Hf$_4$TaNbSe$_6$Te$_6$ (P1) by rev-vdW-DF2 (remark: doubtful: it includes the strain energy of another functional's geometry) → Hf$_2$TaSe$_3$Te$_3$–Hf$_2$NbSe$_3$Te$_3$ mixing energy (Cm endmembers as reference) -0.877 meV/atom